Simulation summary

| compound | space group | system | theory | remark | result | expt. |
|---|---|---|---|---|---|---|
| t-hafnium oxide | - | - | SevenNet-0 (machine-learned potential) | - | ΔEf -3.53 eV per atom | HfO2 (monoclinic, P21/c): formation enthalpy = -1144.7 kJ/mol (298 K) |
| GaY3N4 | No. 215 | - | LDA | - | me* 0.27 mₑ | - |
| ordered Mg0.5Zn0.5Al2O4 | No. 216 | - | mBJ | - | hole effective mass mh* harmonically averaged over directions 1.415 mₑ | - |
| ordered W0.5Mo0.5N | No. 12 | -1% uniaxial strain along [010] | GGA-PBE | - | unit-cell parameter a 12.53 angstrom; lattice parameter b 2.826 angstrom; c lattice constant 7.598 angstrom; mass density 12.68 g/cm^3; avg. NN distance rNN 2.170 angstrom; shortest center-to-vertex distance in the W coordination polyhedron 2.155 angstrom | - |
| Li3In | No. 225 | -1.5% uniaxial strain along [110] | GGA-PBE | - | volume 18.2 A^3/atom | - |
| TiNbCSi | R3m | - | SevenNet-l3i5 (machine-learned potential) | - | second-order elastic constant C44 79.31 GPa | - |
| Nb4Al3C6 | No. 194 | - | r²SCAN | - | mass density 5.984 g/cm^3; avg. NN distance rNN 2.105 angstrom; unit-cell parameter a 3.245 angstrom; c lattice constant 31.94 angstrom; average distance from the Nb site to its 6 nearest neighbors 2.293 angstrom | - |
| InAl3O6 | Cm | +2.4% biaxial strain in the (010) plane, other dimensions held | LDA | - | calculated bandgap energy 2.79 eV | - |
| ZrGeO4 | I-4m2 | - | PBEsol+U | - | calculated bandgap energy 2.73 eV | - |
| NbMo2CN2 | P3m1 | - | SevenNet-0 (machine-learned potential) | - | second-order elastic constant C44 91.22 GPa; Poisson's ratio (Hill) 0.344; aggregate compressional wave velocity VP 7.305 km/s; S-wave velocity of the polycrystalline material 3.559 km/s; Debye characteristic temperature from elastic data 540.0 K | - |
| Pt8Bi2Te | P4/mmm | - | GGA-PBE | doubtful: it includes the strain energy of another functional's geometry | ΔEf -0.02 eV per atom | - |
| TmAgGe | No. 189 | -3% biaxial strain in the (0001) plane | MACE-MPA-0 (machine-learned potential) | - | volume 19.6 A^3/atom | - |
| ordered Sc0.8In0.2N | No. 166 | +2% biaxial strain in the (0001) plane | r²SCAN | - | hole effective mass mh* harmonically averaged over directions 0.621 mₑ; E(ε) − E(0) 12.62 meV/atom; average in-plane normal stress (+ tensile, − compressive) 8.859 GPa | - |
| YAlGa2N4 | No. 160 | on the lattice of YScGa2N4 | optB88-vdW | - | me* 0.28 mₑ | - |
| Sn2Si3CGe4 | No. 44 | - | GGA-PBEsol | - | density of states within about 0.2 eV of the Fermi energy 0.116 states/eV per atom | - |
| PdNiZn2 | P4/mmm | - | GGA-PBE | - | ΔEf -0.38 eV per atom | - |